First-principles data

Q: What does DFT-HSE06 give for BaSnHgO₂Cl₂ (space group Cm, no. 8)?
A: The computed band gap is 3.38 eV.